Simulation summary

- o-hafnium oxide [Pca2₁], diffusion of interstitial B, path: the lowest for long-range travel along one line, charge -1: r2SCAN meta-GGA (remark: a rival form or path lies close; not checked against measurements) minimum eigenvalue of ΔPij = Pij(saddle) − ⟨Pij(ground state)⟩, averaged over orientations, P being the elastic dipole tensor (positive for expansion) -2.5 eV, middle eigenvalue of ΔP = P_saddle − ⟨P_ground state⟩, with ⟨ ⟩ the average over orientations (positive for lattice expansion) 3.8 eV, largest eigenvalue of ΔPij = Pij(saddle) − ⟨Pij(ground state)⟩ averaged over orientations (positive for lattice expansion) 16.5 eV
- anatase titanium dioxide [I4₁/amd], diffusion of the Si(Ti)-V(Ti) complex, path: the lowest for long-range travel along one line, charge -4: GGA-PBEsol (remark: a rival form or path lies close; not checked against measurements) minimum eigenvalue of ΔPij = Pij(saddle) − ⟨Pij(ground state)⟩, averaged over orientations, P being the elastic dipole tensor (positive for expansion) -5.7 eV, middle eigenvalue of ΔP = P_saddle − ⟨P_ground state⟩, with ⟨ ⟩ the average over orientations (positive for lattice expansion) -5.3 eV, largest eigenvalue of ΔPij = Pij(saddle) − ⟨Pij(ground state)⟩ averaged over orientations (positive for lattice expansion) 9.4 eV
- Cu [Fm-3m], Co migration by the vacancy mechanism, path: the lowest for long-range travel, on Cu's site, paired with a vacancy of Cu: RPBE (remark: a rival form or path lies close; the same calculation in PBEsol missed its lab check) minimum eigenvalue of ΔPij = Pij(saddle) − ⟨Pij(ground state)⟩, averaged over orientations, P being the elastic dipole tensor (positive for expansion) -0.3 eV, middle eigenvalue of ΔP = P_saddle − ⟨P_ground state⟩, with ⟨ ⟩ the average over orientations (positive for lattice expansion) 0.3 eV, largest eigenvalue of ΔPij = Pij(saddle) − ⟨Pij(ground state)⟩ averaged over orientations (positive for lattice expansion) 5.9 eV
- B31 nickel monosilicide, diffusion of the As(Si)-V(Si) complex, path: the lowest for long-range travel along one line: r2SCAN meta-GGA (remark: not checked against measurements) minimum eigenvalue of ΔPij = Pij(saddle) − ⟨Pij(ground state)⟩, averaged over orientations, P being the elastic dipole tensor (positive for expansion) 2.1 eV, middle eigenvalue of ΔP = P_saddle − ⟨P_ground state⟩, with ⟨ ⟩ the average over orientations (positive for lattice expansion) 5.2 eV, largest eigenvalue of ΔPij = Pij(saddle) − ⟨Pij(ground state)⟩ averaged over orientations (positive for lattice expansion) 9.4 eV
- bcc niobium, diffusion of the Ga(Nb)-V(Nb) complex, path: the lowest for long-range travel: RPBE (remark: an unconfirmed saddle; the same calculation in PBEsol missed its lab check) minimum eigenvalue of ΔPij = Pij(saddle) − ⟨Pij(ground state)⟩, averaged over orientations, P being the elastic dipole tensor (positive for expansion) -0.4 eV, middle eigenvalue of ΔP = P_saddle − ⟨P_ground state⟩, with ⟨ ⟩ the average over orientations (positive for lattice expansion) 3.5 eV, largest eigenvalue of ΔPij = Pij(saddle) − ⟨Pij(ground state)⟩ averaged over orientations (positive for lattice expansion) 3.5 eV
- rhombohedral lanthanum aluminate [R3̄c], diffusion of interstitial C, path: the lowest for long-range travel within one plane, charge +4: HSE06 hybrid DFT (remark: rough, as the host's stress is far from linear; a rival form or path lies close; depends on the cell's size; not checked against measurements) minimum eigenvalue of ΔPij = Pij(saddle) − ⟨Pij(ground state)⟩, averaged over orientations, P being the elastic dipole tensor (positive for expansion) -12.6 eV, middle eigenvalue of ΔP = P_saddle − ⟨P_ground state⟩, with ⟨ ⟩ the average over orientations (positive for lattice expansion) 2.5 eV, largest eigenvalue of ΔPij = Pij(saddle) − ⟨Pij(ground state)⟩ averaged over orientations (positive for lattice expansion) 24.6 eV
- hcp ruthenium, diffusion of interstitial B, path: the lowest for long-range travel along one line: GGA-PBEsol (remark: this method missed its lab check) minimum eigenvalue of ΔPij = Pij(saddle) − ⟨Pij(ground state)⟩, averaged over orientations, P being the elastic dipole tensor (positive for expansion) -13.4 eV, middle eigenvalue of ΔP = P_saddle − ⟨P_ground state⟩, with ⟨ ⟩ the average over orientations (positive for lattice expansion) 11.8 eV, largest eigenvalue of ΔPij = Pij(saddle) − ⟨Pij(ground state)⟩ averaged over orientations (positive for lattice expansion) 11.8 eV
- zinc-blende SiGe [F-43m], Sb migration by the interstitial mechanism, an ordered alloy, path: the lowest for long-range travel within one plane, charge -1: HSE06 hybrid DFT (remark: a rival form or path lies close; not checked against measurements) minimum eigenvalue of ΔPij = Pij(saddle) − ⟨Pij(ground state)⟩, averaged over orientations, P being the elastic dipole tensor (positive for expansion) -5.2 eV, middle eigenvalue of ΔP = P_saddle − ⟨P_ground state⟩, with ⟨ ⟩ the average over orientations (positive for lattice expansion) 0.3 eV, largest eigenvalue of ΔPij = Pij(saddle) − ⟨Pij(ground state)⟩ averaged over orientations (positive for lattice expansion) 9.3 eV
- 4H-SiC [P63mc], Cr migration by the interstitial mechanism, path: the lowest for long-range travel within one plane, charge 0: HSE06 hybrid DFT (remark: a change of spin could lower the barrier; the supercell may bias an open shell's anisotropy; a doubtful electronic state; not checked against measurements) minimum eigenvalue of ΔPij = Pij(saddle) − ⟨Pij(ground state)⟩, averaged over orientations, P being the elastic dipole tensor (positive for expansion) -1.1 eV, middle eigenvalue of ΔP = P_saddle − ⟨P_ground state⟩, with ⟨ ⟩ the average over orientations (positive for lattice expansion) 5.0 eV, largest eigenvalue of ΔPij = Pij(saddle) − ⟨Pij(ground state)⟩ averaged over orientations (positive for lattice expansion) 36.7 eV
- diamond cubic Si [Fd-3m], Al migration by the vacancy mechanism, path: the lowest for long-range travel, on Si's site, paired with a vacancy of Si, charge 0: r2SCAN meta-GGA (remark: this method missed its lab check) minimum eigenvalue of ΔPij = Pij(saddle) − ⟨Pij(ground state)⟩, averaged over orientations, P being the elastic dipole tensor (positive for expansion) -7.9 eV, middle eigenvalue of ΔP = P_saddle − ⟨P_ground state⟩, with ⟨ ⟩ the average over orientations (positive for lattice expansion) 0.7 eV, largest eigenvalue of ΔPij = Pij(saddle) − ⟨Pij(ground state)⟩ averaged over orientations (positive for lattice expansion) 11.5 eV
- hexagonal lanthanum oxide, diffusion of interstitial N, path: the lowest for long-range travel within one plane, charge +3: GGA-PBEsol (remark: not checked against measurements) minimum eigenvalue of ΔPij = Pij(saddle) − ⟨Pij(ground state)⟩, averaged over orientations, P being the elastic dipole tensor (positive for expansion) -2.5 eV, middle eigenvalue of ΔP = P_saddle − ⟨P_ground state⟩, with ⟨ ⟩ the average over orientations (positive for lattice expansion) -1.2 eV, largest eigenvalue of ΔPij = Pij(saddle) − ⟨Pij(ground state)⟩ averaged over orientations (positive for lattice expansion) 6.3 eV
- CaF2 [Fm-3m], H migration by the interstitial mechanism, path: the lowest for long-range travel, charge -1: r2SCAN meta-GGA (remark: a rival form or path lies close; not checked against measurements) minimum eigenvalue of ΔPij = Pij(saddle) − ⟨Pij(ground state)⟩, averaged over orientations, P being the elastic dipole tensor (positive for expansion) 0.7 eV, middle eigenvalue of ΔP = P_saddle − ⟨P_ground state⟩, with ⟨ ⟩ the average over orientations (positive for lattice expansion) 2.9 eV, largest eigenvalue of ΔPij = Pij(saddle) − ⟨Pij(ground state)⟩ averaged over orientations (positive for lattice expansion) 3.8 eV
- diamond (carbon), diffusion of the Ge(C)-V(C) complex, path: the lowest for long-range travel, charge -2: GGA-PBEsol (remark: the same calculation in r2SCAN missed its lab check) minimum eigenvalue of ΔPij = Pij(saddle) − ⟨Pij(ground state)⟩, averaged over orientations, P being the elastic dipole tensor (positive for expansion) -22.5 eV, middle eigenvalue of ΔP = P_saddle − ⟨P_ground state⟩, with ⟨ ⟩ the average over orientations (positive for lattice expansion) 23.5 eV, largest eigenvalue of ΔPij = Pij(saddle) − ⟨Pij(ground state)⟩ averaged over orientations (positive for lattice expansion) 43.4 eV
- beta-silicon nitride, diffusion of interstitial Al, path: the lowest for long-range travel along one line, charge +3: GGA-PBEsol (remark: not checked against measurements) minimum eigenvalue of ΔPij = Pij(saddle) − ⟨Pij(ground state)⟩, averaged over orientations, P being the elastic dipole tensor (positive for expansion) -0.6 eV, middle eigenvalue of ΔP = P_saddle − ⟨P_ground state⟩, with ⟨ ⟩ the average over orientations (positive for lattice expansion) 1.8 eV, largest eigenvalue of ΔPij = Pij(saddle) − ⟨Pij(ground state)⟩ averaged over orientations (positive for lattice expansion) 1.8 eV
- beta-gallium oxide, diffusion of interstitial Mg, path: the lowest for long-range travel along one line, charge +2: r2SCAN meta-GGA (remark: a rival form or path lies close; not checked against measurements) minimum eigenvalue of ΔPij = Pij(saddle) − ⟨Pij(ground state)⟩, averaged over orientations, P being the elastic dipole tensor (positive for expansion) -6.2 eV, middle eigenvalue of ΔP = P_saddle − ⟨P_ground state⟩, with ⟨ ⟩ the average over orientations (positive for lattice expansion) -2.6 eV, largest eigenvalue of ΔPij = Pij(saddle) − ⟨Pij(ground state)⟩ averaged over orientations (positive for lattice expansion) 0.0 eV
- bixbyite indium oxide, diffusion of interstitial Li, path: the lowest for long-range travel, charge +1: r2SCAN meta-GGA (remark: not checked against measurements) minimum eigenvalue of ΔPij = Pij(saddle) − ⟨Pij(ground state)⟩, averaged over orientations, P being the elastic dipole tensor (positive for expansion) -4.8 eV, middle eigenvalue of ΔP = P_saddle − ⟨P_ground state⟩, with ⟨ ⟩ the average over orientations (positive for lattice expansion) 0.8 eV, largest eigenvalue of ΔPij = Pij(saddle) − ⟨Pij(ground state)⟩ averaged over orientations (positive for lattice expansion) 2.3 eV